Q: What does MACE-MPA-0 (machine-learned potential) give for Ru3Sr2BaO9 [P4/mmm]?
A: The lowest optical phonon at the zone centre (negative if imaginary) is 63.91 cm⁻¹.